Q: What does PET-OMat-S (machine-learned potential) give for tetragonal Br6K2LiSc (space group I4/m) (+1.5% biaxial strain in the (001) plane)?
A: The strain-induced change in total energy is 0.893 meV/atom and the mean in-plane stress (negative in compression) is 0.304 GPa.

Q: What does GGA-PBEsol give for tetragonal MgPdPt4Sb (space group P4/mmm) (-0.75% biaxial strain in the (001) plane)?
A: The calculated band gap E_g is 0.00 eV.

Q: What does r²SCAN give for monoclinic ordered Ge1.5Si0.5C (space group Cm) (at 7.5 GPa)?
A: The atomic volume is 14.0 Å3/atom.

Q: What does GGA-PBEsol give for Rb2MgCdF6 (space group Fm-3m) (-1% biaxial strain in the (001) plane) (remark: doubtful: two programs disagree under PBEsol)?
A: The harmonic mean of the directional hole effective masses is 6.075 m₀.